1. LiAgC2 (space group P-6m2): r2SCAN meta-GGA m* of holes parallel to the (001) plane 1.3 mₑ, effective hole mass along the crystallographic c axis 1.4 mₑ